First-principles data

* In2AlSb3 in I-4m2, point defect Sb_In: hybrid DFT (HSE06) ε(+1/+2) − E_v 0.26 eV, E_c − ε(+1/+2) 0.68 eV, ε(0/+1) − E_v 0.61 eV, E_c − ε(0/+1) 0.33 eV
* CuAsO4 in C2/m, point defect Cu_i: r²SCAN+rVV10 with HSE06 band edges (remark: further charges may be stable) ε(+2/+3) − E_v 0.13 eV
* BaNb2O4 in Pbcm, point defect Cl_O, site 4d at 0.48 0.65 0.25: r²SCAN with HSE06 band edges ε(0/+1) − E_v 0.60 eV, E_c − ε(0/+1) 0.86 eV, ε(-1/0) − E_v 0.70 eV, E_c − ε(-1/0) 0.76 eV
* stannite Ag2CdGeSe4, point defect Ge_Cd: hybrid DFT (HSE06) ε(+1/+2) − E_v 0.22 eV, E_c − ε(+1/+2) 0.66 eV, ε(0/+1) − E_v 0.26 eV, E_c − ε(0/+1) 0.61 eV
* Ag10Si3S11 in P-1, point defect Cr_Ag, site 2i at 0.01 0.27 0.31: DD-RSH-CAM ε(0/+1) − E_v 1.89 eV
* B6P in R-3m, point defect H_i: hybrid DFT (HSE06) ε(-1/+1) − E_v 2.33 eV, E_c − ε(-1/+1) 0.89 eV
* YF3 in P6_3/m, point defect Ti_Y: r²SCAN with HSE06 band edges (remark: further charges may be stable) ε(-3/-1) − E_v 10.03 eV, E_c − ε(-3/-1) 0.40 eV
* BaCaMgSbP in Cmc2_1, point defect O_P: DD-RSH-CAM ε(0/+1) − E_v 0.96 eV, E_c − ε(0/+1) 0.47 eV
* BaAlNbO5 in C2/c, Ti on Nb's site: r²SCAN with HSE06 band edges (remark: further charges may be stable) ε(-1/+1) − E_v 1.22 eV, E_c − ε(-1/+1) 3.26 eV
* orthorhombic Cu2CdGeSe4, point defect Co_Cu: hybrid DFT (HSE06) ε(0/+1) − E_v 0.88 eV, E_c − ε(0/+1) 0.06 eV
* I-Cu2WS4 in I-42m, point defect W_S: r²SCAN+rVV10 with HSE06 band edges (remark: further charges may be stable) ε(0/+1) − E_v 0.98 eV
* tetragonal KBH4, point defect B_i: hybrid DFT (HSE06) (remark: further charges may be stable) ε(+1/+3) − E_v 1.26 eV, E_c − ε(+1/+3) 6.14 eV, ε(0/+1) − E_v 4.24 eV, E_c − ε(0/+1) 3.16 eV, ε(-1/0) − E_v 4.85 eV, E_c − ε(-1/0) 2.56 eV
* zinc-blende InP in F-43m, Na on In's site: hybrid DFT (HSE06) (remark: further charges may be stable) ε(-2/-1) − E_v 0.55 eV, E_c − ε(-2/-1) 0.87 eV
* ZnGeO3 ilmenite, point defect V_Zn: r²SCAN with HSE06 band edges (remark: further charges may be stable) ε(+2/+3) − E_v 0.59 eV, E_c − ε(+2/+3) 3.83 eV
* Bi2Se3 in C2/m, point defect Se_Bi, site 4i at 0.23 0 0.7: hybrid DFT (HSE06) (remark: further charges may be stable) ε(-1/+1) − E_v 0.76 eV, E_c − ε(-1/+1) 0.08 eV
* chalcopyrite MgSiP2 in I-42d, interstitial Si: hybrid DFT (HSE06) (remark: further charges may be stable) ε(+2/+4) − E_v 0.40 eV, E_c − ε(+2/+4) 1.60 eV